Calculated properties

| Crystal | Space group | Theory | Result |
|---|---|---|---|
| Cd2GeSe4 | I-42m | r²SCAN+rVV10 shifted to the HSE06 gap | refractive index at 589 nm (across c) 2.77; refractive index at 589 nm (along c) 2.69 |
| LiTa2SbO8 | Cmmm | r²SCAN shifted to the HSE06 gap | refractive index at 589 nm (along a) 2.15; refractive index at 589 nm (along b) 1.96; refractive index at 589 nm (along c) 2.15 |
| CaAg2InCl8 | P2/m | r²SCAN+rVV10 shifted to the HSE06 gap | refractive index at 589 nm (along b) 2.02; refractive index at 589 nm (at 30° from c) 1.87; refractive index at 589 nm (at 34° from a) 2.35 |
| MgV4O10 | Amm2 | r²SCAN+U shifted to the HSE06 gap | refractive index at 589 nm (along a) 2.07; refractive index at 589 nm (along b) 1.99; refractive index at 589 nm (along c) 2.12 |
| Ba2CrF6 | Cmce | r²SCAN+U shifted to the HSE06 gap | refractive index at 589 nm (along a) 1.58; refractive index at 589 nm (along b) 1.60; refractive index at 589 nm (along c) 1.61 |
| Rb2LiVS4 | Fddd | r²SCAN+rVV10 shifted to the HSE06 gap | refractive index at 589 nm (along a) 2.38; refractive index at 589 nm (along b) 2.27; refractive index at 589 nm (along c) 2.24 |
| K2LiSbS4 | I-42m | r²SCAN+rVV10 shifted to the HSE06 gap | refractive index at 589 nm (across c) 2.16; refractive index at 589 nm (along c) 2.31 |
| C12H15ClN2OS | P-1 | r²SCAN+rVV10 shifted to the HSE06 gap | refractive index at 589 nm (at 42° from c) 1.66; refractive index at 589 nm (at 27° from a) 1.72; refractive index at 589 nm (at 15° from b) 1.89 |
| BaAsF5 | Pbcm | r²SCAN shifted to the HSE06 gap | refractive index at 589 nm (along a) 1.57; refractive index at 589 nm (along b) 1.57; refractive index at 589 nm (along c) 1.62 |
| Mg3MoN3 | Cmcm | r²SCAN shifted to the HSE06 gap | refractive index at 589 nm (along a) 3.04; refractive index at 589 nm (along b) 2.75; refractive index at 589 nm (along c) 1.89 |
| Ba2OAtF | C2/m | r²SCAN+rVV10 shifted to the HSE06 gap | refractive index at 589 nm (at 25° from c) 1.93; refractive index at 589 nm (at 54° from a) 1.97; refractive index at 589 nm (along b) 1.98 |
| Ba3Cr2WO9 | P6_3/mmc | r²SCAN+U shifted to the HSE06 gap | refractive index at 589 nm (across c) 2.28; refractive index at 589 nm (along c) 2.33 |